PBEsol run on Mg2AuAg [Fm-3m] finished: electron-phonon coupling strength λ = 0.269, electron mean free path (EMFP) at 300 K = 21.90 nm
HSE06 run on CdGe2O2Br2 [C2/m] finished: theoretical VBM–CBM gap = 3.11 eV
HSE06 run on Mo₂Ti₂CN₃ [Imm2, #44] finished: electronic DOS in a window of about ±0.2 eV centered on the Fermi energy = 0.418 states/eV per atom
PBEsol run on ErMg₂ [I4₁/amd, #141] finished: theoretical VBM–CBM gap = 0.00 eV
r²SCAN run on InZn₂Hf₃ [P4/mmm, #123], uniaxial strain ∥ [001]: +1% finished: electronic DOS in a window of about ±0.2 eV centered on the Fermi energy = 0.711 states/eV per atom, strain energy = 0.264 meV atom⁻¹, uniaxial stress (tension positive) = 0.874 GPa
rev-vdW-DF2 run on AlPtSr₂ [R3m, #160], uniaxial strain ∥ [112̄0]: +1% finished: electronic DOS in a window of about ±0.2 eV centered on the Fermi energy = 0.812 states/eV per atom, mean carrier speed at the Fermi energy = 4.126 10⁵ m/s
LAK run on HfLuNO₂ [I2₁2₁2₁, #24] (remark: doubtful: it includes the strain energy of another functional's geometry) finished: E_f = -3.09 eV/atom
PBEsol+DMFT run on CoFe₂ [I4/mmm, #139], pressure: 8 GPa finished: largest screened d-shell local moment in the paramagnetic phase = 1.999 μB, largest instantaneous d-electron local moment = 2.455 μB
r2SCAN+D4 run on ordered Cs₂Se₀.₅S₂.₅ [Cm, #8] finished: theoretical VBM–CBM gap = 1.54 eV
HSE06 run on Mo₃TaCN [Imm2, #44] finished: electronic DOS in a window of about ±0.2 eV centered on the Fermi energy = 0.292 states/eV per atom
LDA run on SnCrNa₂I₆ [R3, #146] finished: electronic DOS in a window of about ±0.2 eV centered on the Fermi energy = 0.343 states/eV per atom, DOS spin polarization near EF = 100 %, max. atomic spin moment ms = 3.568 μB
PBEsol run on Cu2Al3GaO8 [R-3m] finished: volume = 9.6 Å³ per atom
HSE06 run on SrMgSn3 [I-4m2] (remark: without LO-TO splitting) finished: highest phonon wavenumber at q = 0 (without LO–TO splitting) = 188 cm⁻¹
PBEsol run on InCdAsS [R3m, #160] finished: second-order elastic constant C44 = 18.82 GPa, Voigt-Reuss-Hill Poisson ratio ν_VRH = 0.328, isotropic aggregate VP = 4.086 km/s, S-wave velocity of the polycrystalline material = 2.065 km/s, elastic Debye temperature θD = 230.9 K
r²SCAN run on ordered Ga₀.₅Al₀.₅Sb [P2/m, #10] finished: average of the 4 shortest interatomic distances from the Sb site = 2.721 Å
AM05 run on Sn₂Ag₃Pd₃ [P6̄m2, #187] finished: E_f = -0.28 eV/atom
HSE06+BSE run on monoclinic ZrO₂ [P2₁/c, #14] finished: index of refraction at 589 nm (excitons included) = 2.320; vs lab value: refractive index = 2.15 (monoclinic)
PBEsol run on Al₂CaGe₂O₈ [P3̄, #147] (remark: without LO-TO splitting) finished: highest phonon wavenumber at q = 0 (without LO–TO splitting) = 1054 cm⁻¹
PBEsol run on Au₄AgCa₂Sb₃ [P4̄m2, #115] finished: electronic DOS in a window of about ±0.2 eV centered on the Fermi energy = 0.332 states/eV per atom
LDA run on ZrSr₆O₈ [Fm3̄m, #225] (remark: doubtful: it includes the strain energy of another functional's geometry) finished: E_f = -3.27 eV/atom
r²SCAN run on GaTaTiC [P3̄m1, #164], biaxially strained by -3% in the (0001) plane finished: volume = 13.3 Å³ per atom
optB86b-vdW run on Sb₂S₂Se [R3̄m, #166], biaxially strained by -1.5% in the (0001) plane finished: volume = 24.9 Å³ per atom
PBEsol run on HfSiO4 [I41/amd] finished: lowest optical phonon frequency at Γ (imaginary shown as negative) = 135.6 cm⁻¹
PBEsol run on SnCuAu₂ [R3m, #160], biaxially strained by -0.5% in the (101̄0) plane finished: volume = 18.4 Å³ per atom
r²SCAN run on K2Li2PtO4 [C2/m], +0.5% uniaxial strain along [001] finished: lowest optical phonon frequency at Γ (imaginary shown as negative) = 90.61 cm⁻¹
LDA run on PbSnS₄ [I422, #97] (remark: doubtful: it includes the strain energy of another functional's geometry) finished: mixing enthalpy with respect to I4/mcm PbS₂ and I4/mcm SnS₂ = 2.244 meV atom⁻¹
PET-MAD-S 1.6 (machine-learned potential) run on Al₆ZnSr₂ [C2/m, #12] finished: lowest optical phonon frequency at Γ (imaginary shown as negative) = 67.89 cm⁻¹
r²SCAN run on InGaB2N4 [I-42m], +0.8% biaxial strain in the (110) plane (remark: without LO-TO splitting) finished: highest phonon wavenumber at q = 0 (without LO–TO splitting) = 899 cm⁻¹
r²SCAN run on Cd₂Sn₂As₂BiSb [C2, #5] finished: cell length a = 14.21 Å, lattice parameter b = 6.302 Å, lattice parameter c = 6.455 Å, calculated density = 6.079 g/cc, average nearest-neighbor distance = 2.712 Å, angle between the a and c axes of the conventional cell = 117.0 deg
r2SCAN+D4 run on Ag₂SrSe₂ [P3̄m1, #164] (remark: doubtful) finished: total (electronic + ionic) dielectric constant = 13.5
rMS-RPBEl run on K₂AsBr₅ [C2, #5] (remark: doubtful) finished: electron effective mass = 1.19 mₑ
PBEsol run on Mg2Cd3Se3S2 [Cm] finished: electron effective mass = 0.14 mₑ